Simulation summary

With GFN1-xTB (tight binding), we obtain for HfTi₃N₄ [P4/mmm] (-0.5% (001) biaxial strain) an atomic volume of 9 Å^3/atom.